When Sr<sub>3</sub>In<sub>2</sub>P<sub>4</sub> in Pnnm is calculated with r2SCAN+rVV10, the ⟨q<sub>Bader</sub>⟩(Sr) is 1.44 e, the ⟨q<sub>Bader</sub>⟩(In) is 0.80 e and the ⟨q<sub>Bader</sub>⟩(P) is -1.48 e. We ran r²SCAN on MgPd<sub>4</sub>Te in Amm2 and found that its ⟨q<sub>Bader</sub>⟩(Mg) is 1.61 e, its ⟨q<sub>Bader</sub>⟩(Pd) is -0.43 e and its ⟨q<sub>Bader</sub>⟩(Te) is 0.11 e.